{"compound": "slab model of the orthorhombic Pca21 ZrO2 (111) surface (free-standing, 6 cation layers)", "system": "polar axis c, with 1 × (OH⁻ added on the positive face and H⁺ added on the negative face), doped with 1 Ge for Zr per 46 Å² cell, dopants in the outermost cation layer at the polarization's positive face", "method": "one-shot HSE06 on r2SCAN+rVV10 orbitals and geometries", "remark": "not checked against measurements", "reaction energy for Ge doping that consumes rutile GeO2 and yields monoclinic ZrO2 [eV per Ge]": 0.438}